DFT results

With PET-OMat-S (machine-learned potential), we obtain for MnFe₂Co₂ in C2/m (remark: without LO-TO splitting) an ω_max(Γ) of 296 1/cm.